{"compound": "cubic MgZn3Se4", "space_group": "P-43m", "system": "Ir at the Mg position (Ir_Mg), chemically ordered alloy", "method": "DFT-HSE06", "remark": "spin-orbit coupling matters here, and is left out; less sure for a partly filled d or f shell; the host's gap may be too narrow", "transition level above valence band (+1/0) [eV]": 0.86, "transition level below conduction band (+1/0) [eV]": 1.78, "transition level above valence band (0/-1) [eV]": 2.33, "transition level below conduction band (0/-1) [eV]": 0.31}
{"compound": "sphalerite (zinc sulphide)", "system": "Al–vacancy complex (Al_Zn–V_S), charge -1, atom: S with 1 Al at 2.32 Å and 3 Zn at 2.33 to 2.38 Å, 2.3 Å from the defect", "method": "PBEsol ΔSCF on r2SCAN geometries", "remark": "such values missed their lab check, which had only other elements", "core-level S 2p binding-energy shift (relative to the perfect crystal) [eV]": -0.24}
{"compound": "HZO", "space_group": "Pc", "system": "Al–H complex (Al_Hf–H_i), polar orthorhombic phase, Hf and Zr in alternate (001) planes, charge +1, spin 1/2, about C1 symmetry, nucleus: Zr with 7 O at 2.04 to 2.29 Å, 2.28 Å from the atom with the most spin", "method": "PBEsol on HSE06 geometries", "remark": "a lower, rearranged state exists; the isotropic part is numerically unsure by about 3 MHz; the isotropic part lacks core polarization", "isotropic ⁹¹Zr hyperfine coupling a [MHz]": 7.22}
{"compound": "clean InP(110)", "system": "surface In atom (bonded to H and 3 P; 0.1 Å below the adsorbate-free surface's top heavy atom) beside the adsorbed product of the step H2 → H* + H* (H2 dissociates at a bond to H), adsorbate coverage of 0.68 per nm²", "method": "HSE06 ΔSCF on r2SCAN+rVV10 geometries", "remark": "its lab check passed, but had no case like this; the product may have lower forms", "core-level In 3d5/2 binding-energy shift (relative to the substrate's own line) [eV]": -0.21}
{"compound": "amorphous In-Ga-Zn-O (In:Ga:Zn = 2:3:1)", "system": "Ga atom (with a share of the trapped electrons; neighbours O at 1.88, 1.90 and 2.01 Å; nearest metal Ga at 2.64 Å; 1.57 Å from the defect) at an O vacancy (charge 0; the missing O was bonded to 1 In and 2 Ga; nearest metals Ga at 1.6 Å, Ga at 1.6 Å, In at 2.3 Å, Ga at 3.5 Å and Ga at 3.8 Å)", "method": "HSE06 on r2SCAN geometries", "remark": "such values missed their lab check; a learned potential made the glass; the sign means little, as η is near 1", "quadrupole coupling C_Q of ⁷¹Ga [MHz]": -21.5, "field-gradient asymmetry η": 0.99}
{"compound": "monoclinic HfO2(001) after amination, bearing bridging NH2 at 3.8 nm⁻² and bridging OH at 3.8 nm⁻²", "system": "those unreacted O-H bonds that were held in place (1 per cell) around the step N-H* + HfCl4 → N-HfCl3* + HCl, cell covering 1.1 square nanometres", "method": "finite-field PBEsol", "remark": "not checked against measurements; each bond is taken as a local mode", "summed infrared intensity of their stretches (before the step, field normal to the surface) [km/mol]": 1}
{"compound": "C", "space_group": "Fd-3m", "system": "B on C's site next to Sn on C's site, charge 0, spin 1/2, about C3v symmetry, nucleus: B with 3 C at 1.54 Å and 1 Sn at 1.94 Å, part of the defect and with the most spin", "method": "DD-PBE0 on HSE06 geometries", "isotropic ¹¹B hyperfine coupling a [MHz]": 76.2, "axial ¹¹B hyperfine coupling b (A∥ = a + 2b) [MHz]": 30.0, "quadrupole coupling eQVzz/h of ¹¹B [MHz]": 2.05, "net spin on the atom (in its Voronoi cell) [electrons]": 0.354}
{"compound": "adsorbate-free Si0.5Ge0.5(100)-p(2×2) (buckled dimers)", "system": "etch step (*Ge)(*GeF)(*Si)SiF → (*Ge)(*Si)SiF2 + *Ge (F moving from its neighbour; once the site has reacted with 1 F2), computational cell spanning 1.22 nm² in the surface plane", "method": "HSE06-D3(BJ)//r2SCAN+rVV10", "remark": "r2SCAN+rVV10 missed its lab check on barriers; one random arrangement of the alloy", "activation barrier [eV]": 1.22, "reverse barrier [eV]": 1.09}
{"compound": "tetragonal zirconium silicate", "space_group": "I4_1/amd", "system": "B at the O position (B_O)", "method": "DFT-HSE06", "remark": "a charge may not be stable; the host's gap may be too narrow", "transition level above valence band (+3/+2) [eV]": 3.71, "transition level below conduction band (+3/+2) [eV]": 2.75, "transition level above valence band (+2/+1) [eV]": 3.79, "transition level below conduction band (+2/+1) [eV]": 2.66}
{"compound": "interstitial N near the interface of SiO2 on Si3N4", "system": "5.6 Å into the amorphous SiO2 from interface 1, bonded to 1 O + 1 Si at charge 0, bonded to 1 O + 2 Si at charge -1, Fermi level at the VBM of amorphous Si3N4, against N2 molecules", "method": "DFT-HSE06", "remark": "one site in one model; not checked against measurements", "formation energy (charge 0) [eV]": 3.94, "formation energy (charge -1) [eV]": 6.56}
{"compound": "an O vacancy in amorphous In-Mg-Zn oxide (In:Mg:Zn = 3:1:2)", "method": "DFT-r2SCAN", "remark": "a learned potential made the glass; probably too shallow; leaves out levels buried in the valence band; some of its traps are shallow in r2SCAN, and may ionise in a larger cell", "standard deviation over sites of the filled Kohn-Sham defect level (charge 0) [eV]": 0.26}
{"compound": "thermal ALD of Ir on Ir(100) using CpIr(1,3-butadiene) and O3", "system": "doses: 10 Pa for 2 s then 100 Pa for 10 s, with 5 s purges", "method": "a mean-field microkinetic model on optB88-vdW//rev-vdW-DF2 (worse than guessing on published processes)", "remark": "this model missed its lab check; depends on steps whose barriers are unknown; the model has no sink for the precursor's carbon, so any that stays limits growth", "lowest temperature of the ALD window (scanned from 50 to 400 °C) [°C]": 100}